With rVV10, we obtain for CS2 (space group P42/mnm) (at 0.5 GPa) a calculated smallest direct gap of 2.548 eV.

With r²SCAN, we obtain for Y5AsSe4 (space group Immm) a density of 5.768 g/cm³, a mean distance to the nearest neighbour of 2.869 Å, a lattice constant a of 4.088 Å, a lattice constant b of 5.762 Å, a lattice constant c of 20.42 Å and a mean distance from the Y site to its 6 nearest neighbours of 2.887 Å.

With PBEsol+D3(BJ), we obtain for orthorhombic CuHS (space group Aem2, no. 39) an electron effective mass of 0.20 m_e.

With LDA, we obtain for trigonal Mo2WS2Se2Te2 (space group P3m1, no. 156) (biaxial ε∥ = -2%, (0001) plane) (remark: doubtful: the gap is so narrow that the bands may be crossed or inverted) a calculated band gap of 0.0 eV.